When an Au_{Mg} center in MgLaCuGa2 in I-4m2, tetragonal (sublattice concentration 1/5) is calculated with r²SCAN, the lattice constant a is 4.350 Å, the lattice constant c is 10.72 Å, the mean distance from the doped site to its 4 nearest neighbours is 2.535 Å and the change in volume per atom is -0.783 %.
We ran PBEsol on a Cu_{Cr} center in Fr2CrSe2 in Ibam, orthorhombic (sublattice concentration 1/6) and found that its lattice constant a is 7.456 Å, its lattice constant b is 14.51 Å, its lattice constant c is 6.649 Å, its mean distance from the doped site to its 4 nearest neighbours is 2.490 Å and its change in volume per atom is -1.090 %.
When ZnSe (F-43m) is measured, the shear modulus is 29 GPa (polycrystal, 298 K), the Young's modulus is 69 GPa and the Poisson's ratio is 0.28 (polycrystal, CVD). We ran MACE-MPA-0 (machine-learned potential) on rock-salt ZnSe and found that its shear modulus (Hill average) is 36.27 GPa, its Young's modulus (Hill average) is 92.98 GPa, its elastic constant C11 is 115.9 GPa, its elastic constant C12 is 48.54 GPa, its elastic constant C44 is 38.09 GPa and its Poisson's ratio (Hill average) is 0.282.
When a Li_{Ge} center in A15 Nb3Ge (x_Li = 25%) is calculated with HSE06 (remark: doubtful: the average over energy may be far from the value at the Fermi level itself, and can even change the other way), the density of states within about 0.4 eV of the Fermi level is 0.885 states/eV per atom.
When a Hf_{i} (q = 0) center in Hf5Ga2Sb in Fmmm, orthorhombic (32-site supercell, all Δμ = 0 relative to the elemental phases) is calculated with HSE06 (remark: doubtful: it includes the strain energy of another functional's geometry), the formation energy is 4.4 eV.
We ran HSE06 on a (11-20) slab of ordered In0.5Ga0.5P in R-3m, rhombohedral (slab thickness = 8.0 Å) and found that its electron affinity is 3.8 eV.
When a W_{Au} center in A15 Ti3Au (x_W = 12.5%) is calculated with optPBE-vdW, the density of states within about 0.4 eV of the Fermi level is 1.290 states/eV per atom.
When a Sb_{Si} center in InSiS3 in P-31m, trigonal (sublattice concentration 1/6) is calculated with LDA (remark: doubtful: the moment doesn't fit the electron count, so bands are partly filled on this k-mesh), the net spin moment of the cell is 0.554 μB and the largest spin moment on one atom is 0.065 μB.
We ran PBEsol+DMFT on CaTi2Ga4 in I4/mmm, tetragonal and found that its largest lasting moment of a d shell in the paramagnet is 0.336 μB, its largest instantaneous moment of a d shell is 1.678 μB and its mass enhancement of the quasiparticles is 1.214.
When a (100) slab of CoPt2Cu in I4/mmm, tetragonal (slab thickness = 3.8 Å) is calculated with vdW-DF-C09, the magnetic moment is 0.7 μB/atom.
When a W_{Ti} center (10-fold site) in Ti3Cu4 in I4/mmm, tetragonal (sublattice concentration 1/15) is calculated with HSE06, the density of states within about 0.4 eV of the Fermi level is 0.306 states/eV per atom, the spin polarisation near the Fermi level is -5.20 % and the largest spin moment on one atom is 0.453 μB.
We ran HSE06 on SrPdF6 in R-3 and found that its calculated widest gap near the Fermi level is 4.526 eV and its calculated gap between filled and empty levels is 4.526 eV.
When a Zn_{Cu} center in CuSiO3 in Pmma, orthorhombic (sublattice concentration 1/8) is calculated with PBEsol+DMFT (remark: not the ground state), the largest lasting moment of a d shell in the paramagnet is 0.860 μB and the largest instantaneous moment of a d shell is 0.938 μB.
We ran LDA on K8CaSe9 in Cm, monoclinic (intermediate defect pair) (remark: doubtful: it includes the strain energy of another functional's geometry) and found that its interaction energy of the pair (negative for attraction) is 0.726 eV.
When a Cd_{Mg} center in Mg3RhPd2Ga3 in P-62m, hexagonal (sublattice concentration 1/9) is calculated with PBEsol, the substitution energy is 0.6 eV.
When the (010) surface of Sc6Au5Ga in Cmmm (14.3 Å film) is calculated with r2SCAN+SOC (remark: doubtful: it includes the strain energy of another functional's geometry), the surface energy is 1.2 J/m2.
We ran HISS on a (010) slab of NiGeP3 in Cc, monoclinic (slab thickness = 15.8 Å) (remark: doubtful: it includes the strain energy of another functional's geometry) and found that its surface energy is 0.7 J/m2.
Measurements on bulk PbO2 (β, P42/mnm) find an optical gap of 1.7 eV. We ran HSE06 on the (010) surface of alpha-PbO2 in Pbcn (11.9 Å film) and found that its calculated band gap is 1.2 eV.
We ran r2SCAN+SOC on a neutral Ti vacancy (site 2 of 2) in Ti4GeC2P in P-6m2 (32-atom cell, from the pure elements) (remark: doubtful: it includes the strain energy of another functional's geometry) and found that its formation energy is 5.1 eV.
We ran PBEsol on a Va_{Rh} (q = 0) center (site 3 of 3) in Sr2Rh4PdSb3 in P-4m2, tetragonal (supercell of 30 atoms) and found that its density of states within about 0.4 eV of the Fermi level is 0.635 states/eV per atom.
We ran r2SCAN+rVV10 on a 2D sheet of MgGe2I6 in C2/m, monoclinic (number of layers: 1) and found that its formation energy is -0.8 eV/atom.
When Li3ZnAg3 in Amm2 is calculated with r²SCAN, the calculated band gap is 0.0 eV.
We ran SCAN+rVV10 on a (10-10) slab of ScIn2N3 in P-3m1, trigonal (slab thickness = 5.6 Å) and found that its calculated band gap is 0.0 eV.
When a H_{i} (q = 0) center in rock-salt SrS (supercell of 32 atoms) is calculated with r2SCAN+D3(BJ)-ATM, the net spin moment of the cell is 1 μB and the largest spin moment on one atom is 0.488 μB.